compound, space group, system, method, remark, result
CuF₃, No. 12, "2D sheet, 2 layers", rVV10, -, electron affinity 8.80 eV
ordered Sc₀.₆₂₅In₀.₃₇₅N, No. 10, "zirconium atom occupying a scandium lattice site (site 3 of 4), 1 in 10", DFT (r2SCAN), -, computed widest gap near the Fermi level 1.502 eV; computed gap between filled and empty levels 0.000 eV
MgScRhZn, F-43m, -, BLYP, doubtful: it includes the strain energy of another functional's geometry, formation energy -0.57 eV/atom
LaRhNiP₂, No. 67, "cobalt atom occupying a nickel lattice site, 1 in 6", DFT (r2SCAN), -, density of states within about 0.4 eV of the Fermi level 0.448 states/eV per atom
Ca₃GeN₃, No. 148, "neutral nitrogen monovacancy, 28-atom cell", hybrid DFT (HSE06), -, computed widest gap near the Fermi level 0.654 eV; computed gap between filled and empty levels 0.654 eV; net spin moment of the cell 1 μB; largest spin moment on one atom 0.027 μB
YSc₄O, No. 63, "indium atom occupying an yttrium lattice site, 1 in 4", DFT (PBEsol), doubtful: it relaxed to a cell whose proportions differ from the given one's by over 8%, density of states within about 0.4 eV of the Fermi level 1.094 states/eV per atom
Ti₂Au₂AlTl, No. 115, -, PET-OMat-S+D3(BJ) (machine-learned potential), -, volume 19.6 Å³/atom
Zn2Si2As3Sb, C2, "Sn substituting for Sb, 1 in 4", TASK, -, computed widest gap near the Fermi level 1.186 eV; computed gap between filled and empty levels 0.000 eV
CdAt₂, No. 166, "2D sheet, 2 layers", TASK, -, computed smallest direct gap 3.111 eV
BaRuSbO6, P312, "neutral O vacancy, 27-atom cell", DFT (r2SCAN), -, net spin moment of the cell 6.999 μB; largest spin moment on one atom 1.873 μB
NiAgCu₂Al₆, No. 156, -, DFT (r2SCAN), -, formation energy -0.25 eV/atom
MgZrCu₄, No. 216, -, optB88-vdW, -, density of states within about 0.4 eV of the Fermi level 0.493 states/eV per atom
(110)-oriented Sc₂RuCo surface, No. 123, 4.4 Å film, hybrid DFT (HSE06), doubtful: it includes the strain energy of another functional's geometry, surface energy 1.67 J/m2
(100)-oriented NbWGe₂Si₂ surface, No. 12, 12.2 Å film, optB88-vdW, -, density of states within about 0.2 eV of the Fermi level 0.552 states/eV per atom
HfTa₃V₄C₈, No. 6, "tungsten atom occupying a vanadium lattice site (site 2 of 4), 1 in 8", PET-OMat-S (machine-learned potential), -, substitution energy 1.01 eV
BaCa₂Mg, No. 123, -, WC, -, computed band gap 0.00 eV
K2OsRuO6, R-3m, -, DFT (PBEsol), -, density of states within about 0.4 eV of the Fermi level 0.626 states/eV per atom; largest spin moment on one atom 0.445 μB
Mg₂AuAg, No. 225, "palladium atom occupying a gold lattice site, 1 in 16", DFT (r2SCAN), doubtful, substitution energy -0.13 eV
TlCr₅S₈, No. 12, "neutral chromium monovacancy (site 3 of 3), 28-atom cell, from the pure elements", MACE-MPA-0 (machine-learned potential), not the ground state, formation energy 2.30 eV
ZrTi2AgN, P4/mmm, -, hybrid DFT (HSE06), -, bulk modulus 174 GPa
La₅Pb₃Sb, No. 193, "neutral lanthanum monovacancy (7-fold site), 36-atom cell", DFT (r2SCAN), -, density of states within about 0.4 eV of the Fermi level 0.677 states/eV per atom
CaPd₂Sn, No. 59, "neutral palladium monovacancy, 32-atom cell, from the pure elements", r2SCAN+SOC, doubtful: it includes the strain energy of another functional's geometry, formation energy 0.95 eV
AuAg₆In₂, No. 12, "neutral antisite silver on the indium sublattice, 36-atom cell", r2SCAN+SOC, -, density of states within about 0.4 eV of the Fermi level 0.274 states/eV per atom
Cd₃SeTe₂, No. 115, "iodine atom occupying a tellurium lattice site (site 2 of 3), 1 in 8", DFT (r2SCAN), -, computed widest gap near the Fermi level 0.879 eV; computed gap between filled and empty levels 0.000 eV